Calculated properties

r2SCAN meta-GGA gives manganese selenide (MnSe) (P63/mmc, No. 194) (-0.5% [0001] uniaxial strain) a lowest Γ-point phonon frequency excluding acoustic modes (imaginary reported as negative) of 94.54 1/cm. GGA-PBEsol predicts that chalcopyrite cadmium germanium arsenide (+1.5% equibiaxial strain in (001)) has a lowest Γ-point phonon frequency excluding acoustic modes (imaginary reported as negative) of 42.61 1/cm. GFN1-xTB (tight binding) predicts that ZrSi3C4 (P3m1) has a lowest Γ-point phonon frequency excluding acoustic modes (imaginary reported as negative) of 63.98 1/cm. PET-OMAD-S (machine-learned potential) predicts that Pd2PtTiSi4 (Pm, No. 6) has a lowest Γ-point phonon frequency excluding acoustic modes (imaginary reported as negative) of 77.49 1/cm. GGA-PBEsol gives MoCSi (I4mm, No. 107) (+1.6% equibiaxial strain in (001)) a lowest Γ-point phonon frequency excluding acoustic modes (imaginary reported as negative) of 149.4 1/cm. GGA-PBEsol predicts that cubic lanthanum aluminate has a lowest Γ-point phonon frequency excluding acoustic modes (imaginary reported as negative) of 150.8 1/cm. PBE+D4 predicts that La2SSe2 (P-6m2) has a lowest Γ-point phonon frequency excluding acoustic modes (imaginary reported as negative) of -76.11 1/cm. PET-OMAD-S (machine-learned potential) predicts that TiZrC2 (C2/m, No. 12) has a lowest Γ-point phonon frequency excluding acoustic modes (imaginary reported as negative) of 204.7 1/cm.